Simulation summary

- monoclinic TiHf₂O₆ (space group No. 14): r2SCAN+rVV10 rigidity modulus 87 GPa, tensile modulus 214 GPa
- YCu6O8 (space group Fm-3m): r²SCAN rigidity modulus 45 GPa, tensile modulus 123 GPa
- monoclinic Ga₃Sr₃N₅ (space group No. 15): r²SCAN rigidity modulus 44 GPa, tensile modulus 114 GPa
- hexagonal CuKSe (space group No. 194): r2SCAN+rVV10 rigidity modulus 27 GPa, tensile modulus 67 GPa
- La3Ir2B2N3 (space group I4/mmm): GGA-PBEsol rigidity modulus 76 GPa, tensile modulus 201 GPa
- GaAl2N3 (space group Cmc21): r²SCAN rigidity modulus 126 GPa, tensile modulus 314 GPa
- monoclinic Sb₂PSe₂ (space group No. 12): r2SCAN+D4 rigidity modulus 20 GPa, tensile modulus 49 GPa
- rhombohedral AgY₄Se₃ (space group No. 166): r²SCAN rigidity modulus 39 GPa, tensile modulus 100 GPa